1. tungsten(IV) oxydichloride (space group C2/m, #12), wavelength: 760, thickness: 10: r2SCAN+rVV10, from the optical spectrum Drude plasma energy ħω_p 3.63 eV
2. calcium osmium boride CaOsB (space group P4/nmm, #129), wavelength: 1000, thickness: 10: r2SCAN, from the optical spectrum Drude plasma energy ħω_p 3.85 eV
3. Sr-Al compound SrAl4 (space group I4/mmm, #139): r2SCAN, from the optical spectrum Drude plasma energy ħω_p 4.39 eV
4. fluorite-type gold dialuminide: r2SCAN, from the optical spectrum Drude plasma energy ħω_p 7.72 eV
5. barium thorium phosphide BaTh3P4 (space group Pm-3m, #221), wavelength: 633, thickness: 10: PBEsol, from the optical spectrum Drude plasma energy ħω_p 3.92 eV
6. Li-Mg-Sn compound LiMgSn (space group P6_3/mmc, #194): r2SCAN+rVV10, from the optical spectrum Drude plasma energy ħω_p 7.15 eV
7. YBi2Te (space group P4/nmm): r2SCAN+rVV10, from the optical spectrum Drude plasma energy ħω_p 5.76 eV
8. Mg-Mo-Pd compound Mg8Mo5Pd7 (space group P4/mmm, #123), wavelength: 633, thickness: 10: PBEsol, from the optical spectrum Drude plasma energy ħω_p 4.68 eV
9. Li-Cu-Sn compound Li2CuSn (space group F-43m, #216): r2SCAN, from the optical spectrum Drude plasma energy ħω_p 6.82 eV
10. ordered Ba0.5Sr0.5 (space group Pm-3m, #221): r2SCAN, from the optical spectrum Drude plasma energy ħω_p 2.33 eV
11. sodium platinum boride Na3Pt4B2 (space group Amm2, #38), wavelength: 633, thickness: 10: PBEsol, from the optical spectrum Drude plasma energy ħω_p 2.95 eV
12. Lu-Ni-Zn compound Lu2NiZn (space group Fm-3m, #225): r2SCAN, from the optical spectrum Drude plasma energy ħω_p 4.75 eV
13. W3SiP2 (space group Amm2, #38), wavelength: 633, thickness: 10: r2SCAN, from the optical spectrum Drude plasma energy ħω_p 5.30 eV
14. lutetium beryllium boride Lu3BeB5 (space group P-62m, #189): r2SCAN, from the optical spectrum Drude plasma energy ħω_p 4.86 eV
15. LuSi2 (space group P6/mmm): r2SCAN+rVV10, from the optical spectrum Drude plasma energy ħω_p 7.37 eV
16. C14 CaAl2 (space group P6_3/mmc, #194): r2SCAN, from the optical spectrum Drude plasma energy ħω_p 4.84 eV
17. SrNi2Si2 (space group I4/mmm): r2SCAN, from the optical spectrum Drude plasma energy ħω_p 5.42 eV
18. Na-Au-Pb compound Na4AuPb (space group Fmmm, #69): r2SCAN, from the optical spectrum Drude plasma energy ħω_p 3.42 eV
19. hafnium tantalum silicide Hf2TaSi2 (space group P4/mbm, #127), wavelength: 633, thickness: 10: PBEsol, from the optical spectrum Drude plasma energy ħω_p 3.72 eV
20. Ba-Hg-Bi compound BaHg2Bi (space group Fm-3m, #225): r2SCAN+rVV10, from the optical spectrum Drude plasma energy ħω_p 4.84 eV
21. Pd-Zn-Al compound Pd4ZnAl3 (space group Im-3m, #229), wavelength: 633, thickness: 10: PBEsol, from the optical spectrum Drude plasma energy ħω_p 7.78 eV
22. Sc-Ga-Al compound ScGaAl2 (space group P4/mmm, #123): r2SCAN, from the optical spectrum Drude plasma energy ħω_p 6.03 eV
23. TaSeS (space group P63mc): r2SCAN, from the optical spectrum Drude plasma energy ħω_p 1.99 eV
24. titanium tantalum sulfide TiTa3S8 (space group P-3m1, #164): r2SCAN, from the optical spectrum Drude plasma energy ħω_p 3.89 eV